InAl6Sb7 (#160) / DFT-PBEsol (remark: doubtful) / average electron effective mass: 0.27 mₑ
Li2HfWO6 (#148) / DFT-HSE06 / average electron effective mass: 0.68 mₑ
Ag2ZnSiS2Se2 (#5) / mBJ / average electron effective mass: 0.26 mₑ
BeZnCd2SeTe3 (#38) / DFT-r2SCAN / average electron effective mass: 0.13 mₑ
KAlS2 (#166) / SCAN / average electron effective mass: 0.41 mₑ
Ga2AlP2Sb (Cm) / DFT (LDA) / average electron effective mass: 0.24 mₑ
SnPSe (#71) / DFT-HSE06 / average electron effective mass: 0.38 mₑ
InB3N4 (#6) / DFT-HSE06 / average electron effective mass: 0.42 mₑ